r2SCAN run on Hf2Ni2AlBi [No. 122] finished: energy above hull (E_hull) = 4 meV/atom, cohesion energy = 5.18 eV atom⁻¹, ρ = 10.64 g cm⁻³, E_form (SOC) = -0.508 eV atom⁻¹